Simulation summary

Be-Fe compound Be12Fe (space group I4/mmm) | GGA-PBEsol | DOS near E_F (about ±0.4 eV) 0.214 states/eV per atom
RuNi3Si4 (ruthenium nickel silicide) (space group R3) | r2SCAN meta-GGA | DOS near E_F (about ±0.4 eV) 0.284 states/eV per atom